Calculated properties

| Crystal | Space group | Case | Method | Remark | Result |
|---|---|---|---|---|---|
| PbGe2C | P3m1 | (0001) in-plane biaxial strain of -3%, no out-of-plane cell relaxation | LDA | - | density of states within about 0.2 eV of the Fermi energy 0.434 states/eV per atom; average Fermi velocity 5.875 10⁵ m/s |
| FePtNi2 | Pmmm | - | WC | - | density of states within about 0.2 eV of the Fermi energy 1.063 states/eV per atom; average Fermi velocity 2.700 10⁵ m/s; spin polarization near EF -53.34 %; maximum site-projected spin moment 2.789 μ_B |
| rock-salt TiN | Fm-3m | -1.5% biaxial strain in the (110) plane | PBEsol | - | density of states within about 0.2 eV of the Fermi energy 0.379 states/eV per atom; average Fermi velocity 7.635 10⁵ m/s |
| γ′-tetranickel nitride | - | - | PBEsol | doubtful | density of states within about 0.2 eV of the Fermi energy 1.543 states/eV per atom; spin polarization near EF -45.29 % |
| Sc2CuSiN4 | P-6m2 | - | LAK | - | density of states within about 0.2 eV of the Fermi energy 0.477 states/eV per atom |
| NiCu5 | C2/m | - | PBEsol | - | density of states within about 0.2 eV of the Fermi energy 0.415 states/eV per atom |
| TaHf2C3 | Immm | - | PBE | - | density of states within about 0.2 eV of the Fermi energy 0.227 states/eV per atom; direction-averaged ωp 5.574 eV; orientation-averaged ρλ product 12.49 10⁻¹⁶ Ω m² |
| cubic perovskite CaMoO3 | Pm-3m | on the lattice of SrMoO3 | LDA | - | density of states within about 0.2 eV of the Fermi energy 0.356 states/eV per atom |